1. tetragonal Sc2MgCrC (space group P4/mmm): r²SCAN main component V_zz of the EFG tensor at Sc -6.70 ×10²¹ V/m², EFG asymmetry parameter η at the Sc site 0.24, abs(C_Q) for Sc 35.7 MHz, highest pure quadrupole resonance frequency of scandium 7.60 MHz, main component V_zz of the EFG tensor at Mg -0.27 ×10²¹ V/m², EFG asymmetry parameter η at the Mg site 0.00
2. orthorhombic Pd2Au5In (space group Pbam): r²SCAN Pd–In nearest-neighbor distance 2.81 angstrom, closest Au–Au contact distance 2.86 angstrom